First-principles data

| compound | symmetry | theory | remark | formation energy referenced to the Ama2 phases of CsAlS$_{2}$ and CsAlSe$_{2}$ [meV per atom] |
|---|---|---|---|---|
| CsAlSeS | Ama2 | vdW-DF-cx | doubtful: it includes the strain energy of another functional's geometry | -7.553 |